Relaxed structures from a DFT study of H on N's site at the threading mixed (a+c) dislocation in AlN (P63mc)

They can include metastable forms and reference structures, such as a clean host or a free molecule. Learned potentials proposed many of the starting structures, and made any amorphous part.

The defect in the dipole's cell (Al336HN335, charge +1, net moment 1 μB), relaxed in r2SCAN:
672
Lattice="18.421 -18.8895 1.8583 18.7425 18.8895 -2.6399 0 0 9.9566" pbc="T T T"
N 13.559 11.794 -1.684
N 22.895 11.656 -1.544
Al 27.482 7.237 -1.418
N 16.712 11.744 -1.44
N 19.836 11.695 -1.413
Al 25.935 9.856 -1.275
N 21.57 14.376 -1.269
N 15.397 14.519 -1.296
N 18.505 14.416 -1.219
Al 26.063 4.581 -1.058
Al 24.431 7.209 -1.087
Al 13.513 9.912 -1.136
Al 15.114 7.196 -0.992
Al 22.875 9.872 -1
Al 24.463 12.522 -1.019
N 20.398 17.099 -0.954
Al 23.032 4.52 -0.852
Al 18.261 7.211 -0.881
Al 21.366 7.201 -0.913
Al 16.663 9.917 -0.923
Al 19.791 9.892 -0.883
Al 15.175 12.674 -0.881
N 17.321 17.159 -0.92
Al 27.889 2.034 -0.786
Al 16.833 4.512 -0.798
Al 19.955 4.517 -0.774
Al 18.318 12.599 -0.769
Al 21.414 12.57 -0.813
Al 31.406 1.24 -0.651
Al 24.836 1.857 -0.693
Al 34.491 0.985 -0.616
Al 18.676 1.818 -0.586
Al 21.761 1.82 -0.616
Al 20.098 15.286 -0.553
Al 29.56 -0.479 -0.526
Al 17.032 15.337 -0.547
Al 26.611 -0.771 -0.421
N 31.867 4.673 -0.312
Al 18.923 18.015 -0.243
Al 28.411 -3.356 -0.088
Al 9.441 0.451 -0.068
Al 33.409 3.704 -0.088
N 7.095 4.415 -0.01
Al 6.553 0.778 0.062
Al 3.497 0.867 0.075
Al 13.176 -3.684 0.229
N 28.97 4.648 0.314
N 8.833 7.1 0.304
Al 5.429 3.536 0.395
N 10.373 4.272 0.481
N 27.431 7.252 0.461
N 10.4 9.914 0.459
N 8.717 -4.668 0.629
Al 8.62 3.43 0.606
N 25.894 9.882 0.61
Al 11.764 -6.375 0.702
Al 30.36 -6.362 0.655
Al 30.541 3.899 0.72
Al 7.19 6.204 0.703
N 11.964 7.119 0.66
N 7.171 -7.277 0.788
N 26.049 4.558 0.823
N 24.41 7.21 0.799
N 13.527 9.94 0.779
Al 29.01 6.408 0.876
N 15.127 7.192 0.921
N 22.849 9.888 0.892
N 24.411 12.561 0.868
Al 10.253 -9.021 0.969
H 31.085 -4.175 0.977
Al 10.272 -3.877 0.994
N 32.676 -1.558 0.982
N 13.677 4.413 0.966
N 23.042 4.506 1.041
Al 10.359 6.12 1.047
N 18.268 7.208 1.023
N 21.363 7.2 0.983
Al 27.468 9.009 1.033
N 16.665 9.924 0.984
N 19.779 9.904 1.016
N 15.164 12.684 1.027
N 27.944 1.952 1.099
N 16.854 4.495 1.109
N 19.972 4.504 1.126
N 18.294 12.621 1.134
N 21.375 12.597 1.084
Al 8.743 -6.416 1.198
N 5.825 -4.576 1.169
N 31.44 1.367 1.245
N 24.873 1.821 1.207
Al 11.935 8.966 1.207
N 29.564 -0.531 1.34
N 34.51 1.044 1.289
N 12.502 1.612 1.329
N 15.605 1.762 1.311
N 18.7 1.8 1.316
N 21.789 1.8 1.285
Al 25.978 6.346 1.299
N 20.038 15.322 1.347
Al 32.501 -3.343 1.366
Al 27.615 3.743 1.376
Al 13.556 6.254 1.424
Al 24.408 8.984 1.367
Al 13.549 11.754 1.406
N 16.962 15.359 1.359
N 7.796 -1.969 1.5
N 20.518 -0.909 1.518
N 23.598 -0.901 1.491
N 26.662 -0.838 1.469
Al 12.161 3.437 1.543
Al 22.927 6.304 1.538
Al 15.084 9.011 1.479
Al 22.914 11.65 1.545
N 4.73 -1.835 1.614
N 11.32 -1.331 1.632
N 14.351 -0.996 1.631
N 17.436 -0.92 1.56
Al 24.612 3.631 1.628
Al 16.716 6.31 1.602
Al 19.84 6.308 1.634
Al 18.227 9.008 1.594
Al 21.335 8.987 1.557
Al 16.71 11.718 1.627
N 22.322 -14.389 1.717
N 19.204 -14.341 1.734
Al 7.386 -3.751 1.729
N 19.236 -3.616 1.742
N 22.332 -3.619 1.713
Al 34.301 -0.772 1.665
Al 15.321 3.58 1.717
Al 21.547 3.609 1.743
Al 19.839 11.682 1.667
N 18.872 18.053 1.654
N 25.458 -3.593 1.758
N 28.646 -3.484 1.787
Al 31.32 -0.505 1.784
N 9.414 0.485 1.794
Al 18.45 3.611 1.772
N 33.383 3.783 1.782
Al 21.56 14.354 1.818
Al 15.359 14.452 1.821
N 16.148 -14.275 1.889
N 20.929 -11.688 1.872
N 24.077 -11.737 1.931
N 22.544 -9.022 1.927
N 20.933 -6.319 1.863
N 24.057 -6.322 1.894
N 16.17 -3.636 1.856
Al 23.371 0.918 1.919
Al 26.479 0.999 1.858
Al 29.593 1.408 1.913
Al 18.485 14.388 1.865
Al 18.841 -17.979 1.968
N 17.831 -11.648 1.971
N 19.425 -8.994 1.953
N 17.838 -6.311 1.952
Al 4.404 -3.645 1.989
N 6.562 0.819 1.951
Al 14.127 0.832 2.008
N 3.516 0.897 1.973
Al 17.195 0.896 1.985
Al 20.279 0.905 1.963
Al 33.044 2.004 2.05
N 16.338 -8.982 2.124
N 25.689 -9.028 2.05
N 27.21 -6.267 2.066
N 13.15 -3.76 2.096
Al 28.299 -1.639 2.128
Al 20.38 17.073 2.125
Al 20.73 -15.297 2.223
N 14.764 -11.611 2.241
N 14.775 -6.344 2.177
Al 19.011 -1.804 2.197
Al 22.093 -1.8 2.164
Al 25.184 -1.76 2.16
Al 11.173 0.52 2.178
Al 17.312 17.126 2.157
Al 17.661 -15.258 2.305
Al 15.944 -1.826 2.276
Al 9.49 -1.493 2.336
Al 6.349 -1.018 2.285
N 5.454 3.573 2.302
Al 22.469 -12.619 2.427
N 13.264 -8.975 2.441
Al 17.733 -4.508 2.444
Al 20.802 -4.508 2.362
Al 23.915 -4.499 2.374
Al 12.899 -1.97 2.392
Al 3.252 -0.924 2.35
Al 19.37 -12.582 2.453
Al 20.976 -9.905 2.507
Al 19.398 -7.202 2.515
Al 22.496 -7.214 2.481
N 30.401 -6.191 2.505
Al 27.107 -4.41 2.47
N 8.639 3.44 2.498
N 30.408 3.701 2.487
Al 16.315 -12.537 2.64
Al 17.895 -9.881 2.614
Al 24.096 -9.933 2.551
Al 25.63 -7.197 2.581
N 11.713 -6.344 2.581
Al 14.715 -4.554 2.647
N 7.221 6.225 2.612
N 11.722 -11.6 2.658
Al 16.34 -7.205 2.685
Al 8.195 1.593 2.655
Al 5.114 1.742 2.665
Al 2.035 1.803 2.674
Al 27.233 -9.956 2.752
N 10.202 -8.997 2.85
N 10.144 -3.658 2.765
Al 31.955 4.605 2.803
N 28.953 6.363 2.755
Al 14.836 -9.856 2.873
Al 28.761 -7.142 2.887
N 27.421 8.981 2.917
Al 13.293 -12.482 3.03
Al 13.293 -7.21 3.003
Al 30.571 -4.324 3.018
N 10.416 6.126 2.969
N 8.687 -6.362 3.077
Al 11.702 -4.555 3.097
Al 7.098 4.373 3.053
N 11.968 8.963 3.124
N 32.312 -3.387 3.194
N 27.521 3.663 3.243
N 25.926 6.31 3.185
Al 11.785 -9.854 3.258
N 13.582 6.245 3.335
N 24.369 8.967 3.256
N 13.543 11.791 3.313
Al 10.261 -7.249 3.444
N 12.139 3.451 3.434
Al 29.08 4.622 3.429
N 22.887 6.279 3.433
Al 8.801 7.081 3.366
N 15.091 9.022 3.389
N 22.894 11.656 3.435
N 24.55 3.588 3.519
N 16.709 6.302 3.508
N 19.814 6.294 3.534
N 18.22 9.012 3.497
N 21.313 8.982 3.453
Al 10.365 9.895 3.527
N 16.71 11.742 3.535
N 7.284 -3.664 3.595
N 34.253 -0.756 3.554
N 15.298 3.562 3.624
N 21.501 3.578 3.642
Al 10.414 4.292 3.565
Al 27.481 7.238 3.56
N 19.833 11.697 3.566
Al 8.837 -4.626 3.748
N 31.314 -0.547 3.655
N 18.416 3.588 3.675
Al 11.944 7.12 3.72
Al 25.935 9.856 3.704
N 21.565 14.376 3.712
N 15.354 14.492 3.722
N 23.325 0.878 3.82
N 26.434 0.945 3.759
N 29.544 1.311 3.8
Al 13.494 9.934 3.849
N 18.489 14.416 3.768
N 18.859 -17.946 3.869
Al 7.22 -7.258 3.886
N 4.332 -3.598 3.881
N 14.1 0.798 3.903
N 17.16 0.863 3.884
N 20.237 0.872 3.864
N 33.029 2.045 3.932
Al 26.064 4.578 3.921
Al 24.431 7.209 3.891
N 28.262 -1.719 4.03
Al 13.653 4.45 4.027
Al 15.11 7.199 3.987
Al 22.875 9.872 3.978
Al 24.462 12.522 3.96
N 20.396 17.098 4.026
N 20.747 -15.269 4.125
N 18.972 -1.837 4.096
N 22.058 -1.834 4.064
N 25.155 -1.802 4.059
Al 32.671 -1.64 4.058
N 11.154 0.553 4.053
Al 23.033 4.519 4.126
Al 18.26 7.211 4.098
Al 21.366 7.2 4.066
Al 16.66 9.915 4.054
Al 19.79 9.893 4.096
Al 15.154 12.642 4.1
N 17.315 17.152 4.059
N 17.667 -15.224 4.2
N 15.903 -1.865 4.172
N 9.43 -1.383 4.238
N 6.289 -0.962 4.188
N 3.195 -0.877 4.25
Al 27.896 2.025 4.197
Al 16.833 4.513 4.18
Al 19.956 4.517 4.204
Al 18.311 12.597 4.212
Al 21.411 12.569 4.167
N 19.369 -12.562 4.349
N 22.483 -12.595 4.329
Al 5.84 -4.599 4.268
N 17.692 -4.537 4.337
N 20.774 -4.532 4.262
N 23.901 -4.523 4.278
N 12.879 -2.025 4.271
Al 31.411 1.233 4.332
Al 24.844 1.849 4.284
N 20.972 -9.896 4.407
N 19.374 -7.211 4.411
N 22.489 -7.221 4.385
N 27.09 -4.449 4.393
Al 29.579 -0.509 4.44
Al 34.502 0.991 4.366
Al 12.502 1.674 4.4
Al 15.589 1.791 4.386
Al 18.678 1.818 4.392
Al 21.765 1.818 4.362
Al 16.998 15.335 4.439
Al 20.087 15.285 4.427
N 16.297 -12.514 4.526
N 17.874 -9.874 4.506
N 24.11 -9.926 4.458
N 25.645 -7.209 4.494
N 14.653 -4.59 4.53
Al 26.653 -0.809 4.541
N 8.144 1.66 4.546
Al 17.38 -17.031 4.595
N 16.297 -7.219 4.574
Al 7.744 -2.045 4.601
Al 17.418 -0.896 4.638
Al 20.496 -0.89 4.595
Al 23.577 -0.878 4.57
N 1.989 1.844 4.573
N 5.072 1.79 4.564
N 27.266 -9.96 4.667
Al 4.703 -1.868 4.693
Al 11.291 -1.213 4.728
Al 14.337 -0.955 4.707
N 31.872 4.68 4.667
Al 18.916 18.012 4.735
Al 19.245 -14.37 4.817
Al 22.344 -14.417 4.791
N 14.796 -9.864 4.759
N 28.804 -7.159 4.785
Al 19.221 -3.598 4.821
Al 22.308 -3.599 4.786
Al 25.429 -3.564 4.815
N 13.245 -12.505 4.908
N 13.236 -7.238 4.887
Al 20.922 -6.306 4.941
N 30.3 -4.34 4.893
Al 16.168 -3.61 4.942
Al 9.442 0.451 4.91
Al 33.411 3.707 4.89
Al 16.21 -14.308 4.983
Al 24.07 -11.75 5
Al 20.943 -11.7 4.951
Al 19.435 -8.991 5.034
Al 22.536 -9.019 5.002
Al 17.842 -6.297 5.036
Al 24.032 -6.307 4.968
N 11.617 -4.635 4.965
Al 28.609 -3.466 4.992
Al 6.555 0.778 5.04
N 7.096 4.415 4.969
Al 17.867 -11.659 5.058
N 11.737 -9.879 5.139
Al 25.664 -9.03 5.116
Al 27.166 -6.248 5.133
Al 3.5 0.868 5.054
Al 16.365 -8.98 5.213
Al 13.176 -3.684 5.208
Al 14.819 -11.631 5.335
N 10.202 -7.281 5.324
Al 14.796 -6.323 5.272
N 28.965 4.656 5.29
N 8.833 7.102 5.284
Al 5.43 3.536 5.373
N 27.43 7.255 5.44
N 10.397 9.92 5.445
Al 13.307 -8.986 5.536
Al 30.328 -6.151 5.488
N 10.374 4.273 5.46
N 8.717 -4.668 5.608
Al 8.621 3.43 5.585
N 11.963 7.123 5.639
N 25.892 9.884 5.588
Al 11.764 -6.374 5.681
Al 30.539 3.917 5.691
Al 7.191 6.205 5.681
Al 11.782 -11.624 5.757
N 7.17 -7.277 5.766
N 26.047 4.56 5.801
N 24.409 7.212 5.777
N 13.51 9.96 5.765
N 24.409 12.562 5.847
Al 10.252 -9.021 5.947
N 13.677 4.414 5.944
Al 29.008 6.413 5.855
N 15.123 7.198 5.899
N 22.847 9.889 5.87
Al 10.271 -3.877 5.972
N 32.66 -1.588 5.967
N 23.041 4.507 6.018
Al 10.36 6.121 6.024
N 18.267 7.21 6.001
N 21.362 7.201 5.961
Al 27.467 9.011 6.012
N 16.662 9.928 5.961
N 19.777 9.906 5.995
N 15.147 12.67 6.006
N 5.823 -4.576 6.148
N 27.945 1.956 6.08
N 16.852 4.497 6.087
N 19.971 4.505 6.104
N 18.283 12.621 6.114
N 21.371 12.598 6.063
Al 8.742 -6.416 6.177
Al 32.34 -3.388 6.197
N 31.445 1.35 6.228
N 24.868 1.825 6.183
Al 11.932 8.971 6.183
N 29.556 -0.539 6.313
N 34.509 1.03 6.271
N 12.501 1.612 6.307
N 15.605 1.763 6.289
N 18.699 1.801 6.294
N 21.787 1.802 6.263
Al 25.977 6.348 6.277
Al 24.406 8.985 6.346
Al 13.502 11.801 6.343
N 20.018 15.321 6.325
N 16.899 15.356 6.331
N 26.649 -0.83 6.435
Al 27.615 3.748 6.354
Al 13.555 6.257 6.402
Al 15.077 9.023 6.448
N 17.335 -16.994 6.492
N 7.795 -1.969 6.479
N 17.435 -0.919 6.539
N 20.516 -0.908 6.495
N 23.593 -0.898 6.469
Al 12.16 3.438 6.521
Al 22.925 6.305 6.516
Al 21.333 8.988 6.535
Al 22.911 11.652 6.524
N 4.729 -1.836 6.593
N 11.32 -1.33 6.61
N 14.351 -0.996 6.609
Al 34.285 -0.791 6.641
Al 24.61 3.634 6.605
Al 16.714 6.313 6.579
Al 19.838 6.31 6.612
Al 18.224 9.01 6.572
Al 16.697 11.722 6.607
Al 19.833 11.685 6.645
N 18.854 18.049 6.632
N 22.323 -14.388 6.696
N 19.206 -14.34 6.713
Al 7.385 -3.75 6.708
N 19.234 -3.615 6.72
N 22.326 -3.617 6.689
N 25.441 -3.589 6.723
Al 15.32 3.581 6.695
Al 18.449 3.612 6.75
Al 21.546 3.611 6.721
Al 15.251 14.45 6.745
N 20.932 -6.318 6.842
N 16.169 -3.635 6.834
Al 31.311 -0.514 6.763
N 9.414 0.485 6.772
Al 26.471 1.006 6.825
N 33.385 3.778 6.759
Al 18.45 14.391 6.836
Al 21.548 14.356 6.794
Al 18.848 -17.976 6.947
N 16.15 -14.273 6.868
N 20.929 -11.688 6.851
N 24.077 -11.737 6.909
N 17.832 -11.647 6.949
N 19.425 -8.994 6.931
N 22.544 -9.022 6.905
N 17.837 -6.31 6.931
N 24.054 -6.322 6.875
N 28.583 -3.454 6.902
N 6.563 0.819 6.93
Al 20.278 0.906 6.94
Al 23.368 0.921 6.895
Al 29.597 1.416 6.887
N 25.687 -9.029 7.027
N 27.196 -6.261 7.045
Al 4.401 -3.645 6.969
Al 14.127 0.832 6.986
N 3.516 0.896 6.952
Al 17.195 0.896 6.963
Al 33.045 1.997 7.024
N 16.339 -8.982 7.103
N 13.15 -3.76 7.074
Al 22.088 -1.799 7.14
Al 25.173 -1.756 7.13
Al 28.256 -1.594 7.11
Al 17.287 17.12 7.132
Al 20.368 17.073 7.101
Al 20.732 -15.296 7.202
N 14.766 -11.609 7.219
N 14.774 -6.343 7.156
Al 19.01 -1.803 7.175
Al 11.173 0.521 7.157
Al 17.664 -15.255 7.284
Al 20.798 -4.508 7.34
Al 23.901 -4.497 7.345
Al 15.944 -1.826 7.254
Al 9.489 -1.493 7.314
Al 6.348 -1.018 7.264
Al 3.249 -0.924 7.329
N 5.454 3.573 7.28
Al 19.37 -12.581 7.431
Al 22.47 -12.619 7.405
N 13.264 -8.975 7.42
N 30.362 -6.115 7.435
Al 17.732 -4.508 7.422
Al 27.028 -4.418 7.449
Al 12.899 -1.97 7.37
Al 20.976 -9.905 7.485
Al 24.095 -9.934 7.529
Al 19.397 -7.202 7.494
Al 22.493 -7.215 7.46
N 8.639 3.44 7.477
N 30.408 3.697 7.455
Al 16.315 -12.536 7.619
N 11.722 -11.598 7.637
Al 17.895 -9.88 7.592
Al 25.626 -7.201 7.559
N 11.712 -6.343 7.559
Al 14.715 -4.554 7.625
Al 8.195 1.593 7.634
Al 5.114 1.742 7.644
N 7.221 6.226 7.591
Al 27.233 -9.952 7.727
Al 16.339 -7.204 7.663
N 10.143 -3.658 7.743
Al 2.034 1.802 7.653
N 28.955 6.362 7.735
N 10.202 -8.996 7.828
Al 28.772 -7.121 7.817
Al 30.196 -4.243 7.776
Al 31.956 4.6 7.779
Al 14.836 -9.855 7.851
N 10.416 6.128 7.947
N 27.421 8.981 7.895
Al 13.295 -12.477 8.009
Al 13.293 -7.209 7.982
Al 7.098 4.373 8.031
N 8.686 -6.361 8.056
Al 11.702 -4.555 8.076
N 32.046 -3.497 8.066
N 11.971 8.966 8.103
Al 11.785 -9.853 8.236
N 27.52 3.67 8.22
N 25.926 6.312 8.163
N 24.369 8.967 8.234
N 13.583 6.246 8.313
Al 8.8 7.08 8.344
Al 10.261 -7.248 8.423
N 12.139 3.452 8.412
Al 29.084 4.62 8.409
N 22.886 6.28 8.411
N 15.101 9.018 8.36
N 21.313 8.982 8.431
N 34.216 -0.777 8.529
N 24.548 3.593 8.497
Al 10.412 4.291 8.542
N 16.71 6.301 8.485
N 19.814 6.294 8.512
N 18.221 9.012 8.475
Al 10.361 9.882 8.505
N 7.282 -3.664 8.573
N 31.285 -0.546 8.636
N 15.298 3.563 8.602
N 21.499 3.579 8.62
Al 8.835 -4.625 8.726
N 26.421 0.962 8.73
N 18.415 3.588 8.653
Al 11.944 7.117 8.699
N 18.859 -17.949 8.848
N 20.235 0.872 8.842
N 23.32 0.881 8.798
N 29.539 1.327 8.776
Al 7.218 -7.257 8.864
N 4.325 -3.598 8.859
N 14.099 0.799 8.881
N 17.159 0.863 8.862
N 33.025 2.043 8.905
N 22.05 -1.834 9.041
N 25.139 -1.795 9.035
Al 32.618 -1.651 9.038
N 28.208 -1.637 9.004
N 11.153 0.553 9.032
Al 13.653 4.45 9.005
N 20.747 -15.27 9.104
N 18.969 -1.837 9.074
N 17.666 -15.228 9.179
Al 5.836 -4.598 9.246
N 20.766 -4.533 9.239
N 12.878 -2.025 9.249
N 15.902 -1.865 9.15
N 9.429 -1.382 9.216
N 6.285 -0.963 9.166
N 3.187 -0.879 9.228
N 19.369 -12.563 9.328
N 22.483 -12.595 9.307
N 17.689 -4.538 9.316
N 23.876 -4.524 9.253
N 20.972 -9.897 9.385
N 24.11 -9.926 9.437
N 19.373 -7.212 9.39
N 22.488 -7.223 9.363
N 26.998 -4.455 9.356
Al 12.502 1.675 9.378
Al 15.588 1.791 9.364
N 16.297 -12.516 9.505
N 17.874 -9.875 9.484
N 25.649 -7.211 9.473
N 14.652 -4.59 9.509
Al 23.563 -0.873 9.549
N 8.142 1.659 9.524
N 5.07 1.79 9.542
Al 17.378 -17.036 9.573
N 27.266 -9.956 9.644
N 16.296 -7.219 9.552
Al 7.742 -2.044 9.579
Al 17.416 -0.896 9.617
Al 20.491 -0.889 9.574
N 1.984 1.843 9.551
N 14.796 -9.865 9.737
Al 4.698 -1.868 9.67
Al 11.29 -1.213 9.706
Al 14.336 -0.955 9.685
Al 19.244 -14.372 9.795
Al 22.344 -14.418 9.77
N 28.832 -7.128 9.756
Al 19.217 -3.598 9.8
Al 22.294 -3.599 9.767
Al 25.376 -3.555 9.81
N 13.246 -12.508 9.887
Al 20.942 -11.701 9.929
N 13.236 -7.238 9.865
Al 20.92 -6.307 9.919
Al 24.029 -6.308 9.946
N 11.617 -4.635 9.944
Al 16.167 -3.61 9.92
Al 16.209 -14.311 9.96
Al 24.069 -11.751 9.978
Al 17.866 -11.661 10.036
Al 19.434 -8.992 10.013
Al 22.535 -9.02 9.98
Al 17.841 -6.298 10.015
N 11.738 -9.88 10.117
Al 25.661 -9.031 10.097
Al 27.159 -6.24 10.118
Al 16.365 -8.98 10.192
Al 14.819 -11.632 10.314
N 10.202 -7.281 10.302
Al 14.795 -6.323 10.25
Al 13.308 -8.986 10.514
Al 11.783 -11.625 10.736
N 17.327 -16.999 11.469
